Computed values

1. ordered In₀.₂₅Al₀.₇₅P₀.₅Sb₀.₅ [R3m, rhombohedral], (0001) in-plane biaxial strain of +1%: PET-OMat-S (machine-learned potential) min. optical phonon freq. at Γ (imag. as negative) 41.21 cm^-1
2. Au₂SiTe₄Zn [I-42m, tetragonal]: GGA-PBEsol cell volume per atom 29 Å^3/atom